Calculated properties

We ran PBEsol on a neutral Cr interstitial in K2NaCrH6 [Fm-3m] (30-atom cell) (remark: doubtful: the cell, or its vacuum, may be too small for this result) and found that its total spin moment per cell is 13.05 μB.
When an O dopant on a F site (OF) (next to 1 Au) in monoclinic CuAuF5 [C2/c, monoclinic] (1-in-20 replacement) is calculated with LDA+U, the total spin moment per cell is 5 μB and the largest atomic spin magnetic moment is 0.790 μB.
We ran AM05 on a P dopant on an O site (PO) (3-fold site) in orthorhombic Mg2BiAsO6 [Cmcm, orthorhombic] (8.33% P doping) (remark: doubtful: the k-mesh, or the interpolation on it, may be too coarse) and found that its total spin moment per cell is 0.500 μB and its largest atomic spin magnetic moment is 0.150 μB.
When an Ag dopant on a Lu site (AgLu) in C-type Lu2Si2O7 (1-in-6 replacement) is calculated with Hartree-Fock, the total spin moment per cell is 2 μB and the largest atomic spin magnetic moment is 1.384 μB.
We ran r2SCAN+rVV10 on a neutral Rb vacancy (VRb) in orthorhombic Rb2CdPb [Cmcm, orthorhombic] (supercell size: 32 atoms) (remark: doubtful: the moment doesn't fit the electron count, so bands are partly filled on this k-mesh) and found that its total spin moment per cell is 0.750 μB and its largest atomic spin magnetic moment is 0.137 μB.
When a neutral Co vacancy in HCoO2 [R-3m] (64-atom cell) is calculated with r2SCAN, the total spin moment per cell is 3 μB.
When an Al dopant on a Zn site (AlZn) in rhombohedral ZnReF6 [R-3, rhombohedral] (1-in-4 replacement) is calculated with PBEsol, the total spin moment per cell is 11 μB and the largest atomic spin magnetic moment is 1.702 μB.
We ran PBEsol on Na substituting for Mn (next to 4 Co and 4 Mn) in Mn2CoAl [F-43m] (1 in 16) (remark: doubtful: the moment doesn't fit the electron count, so bands are partly filled on this k-mesh) and found that its total spin moment per cell is 24.5 μB and its largest atomic spin magnetic moment is 2.440 μB.